DFT results

When TaTiCo6Al4 (Pmm2) (-0.5% biaxial strain in the (001) plane) is calculated with PBE, the longest distance from Ta to its first shell of neighbours is 2.558 Å and the strain normal to the (001) plane is 0.477 %.

When VSbO5 (Amm2) is calculated with GW (G0W0 from PBE), the computed smallest direct gap is 2.093 eV.

We ran r2SCAN on Fe₄C₂AsCl (P-6m2, No. 187) and found that its formation energy is 0.23 eV/atom.

We ran PBEsol on ordered Mg₀.₂₅Cd₀.₇₅S₀.₅Se₀.₅ (P3m1, No. 156) and found that its bulk modulus is 56 GPa.

When SnGe8Si (Cm) is calculated with PBEsol, the volume is 23.6 Å³/atom.

We ran PBEsol on cadmium thiogallate (Fd-3m, No. 227) (-1.2% uniaxial strain parallel to [001]) and found that its energy relative to the unstrained cell is 0.340 meV/atom and its uniaxial stress, positive in tension is -0.417 GPa.

We ran LDA on Sn2Hg3Se4Te (I4mm) and found that its density is 8.699 g/cm³, its mean distance to the nearest neighbour is 2.830 Å, its lattice constant a is 4.095 Å, its lattice constant c is 29.20 Å and its mean distance from the Hg site to its 6 nearest neighbours is 2.901 Å.

We ran LDA on ZnGaAlO₄ (R3m, No. 160) and found that its computed band gap is 1.96 eV.

Experimentally, ZrO2 (tetragonal, P42/nmc) has a refractive index of 2.05 (film, visible region, approximate). Experimentally, unstrained ZrO2 (baddeleyite, P21/c) has a size of the birefringence of 0.07 (greatest minus least index). Experimentally, unstrained ZrO2 (tetragonal, P42/nmc) has an electronic permittivity of 4.9 (orientation average). When t-zirconia (+3% (001) biaxial strain) is calculated with PBE, the lowest optical phonon at the zone centre (negative if imaginary) is -62.70 cm⁻¹, the mean electronic relative permittivity is 5.566, the long-wavelength refractive index (mean over directions) is 2.359 and the birefringence (extraordinary less ordinary index) is -0.233.

When ordered AlP₀.₅As₀.₅ (R3m, No. 160) is calculated with HSE06@PBE, the computed band gap is 2.10 eV.

We ran LDA on BiSbCl3I3 (P3) and found that its computed smallest direct gap is 2.065 eV.

When Ge₂Sb₂Se₂Te₃ (Cm, No. 8) (+3% (001) biaxial strain) is calculated with PBE, the longest distance from Ge to its first shell of neighbours is 3.737 Å and the strain normal to the (001) plane is -0.490 %.

We ran SCAN on Na2SnMoO6 (R-3) and found that its electron effective mass is 0.96 m_e.

We ran PBE on ordered SrZr₀.₅Hf₀.₅O₃ (C2/m, No. 12) and found that its volume is 14.1 Å³/atom.

When ordered LiCl₀.₇₅Br₀.₂₅ (C2/m, No. 12) is calculated with PBEsol+D3(BJ) (remark: doubtful: it includes the strain energy of another functional's geometry), the formation energy is -1.94 eV/atom.

We ran PBE0 on AgCuCl2 (P3m1) (+2.4% biaxial strain in the (0001) plane) and found that its computed smallest direct gap is 2.804 eV.